First-principles data

half-Heusler LiCdAs (space group F-43m) / DFT (r2SCAN) / computed derivative of the energy gap with respect to ln V: -3.50 eV / dE_g/dP: 66.7 meV per GPa / computed derivative of the smallest direct bandgap with respect to ln V: -3.50 eV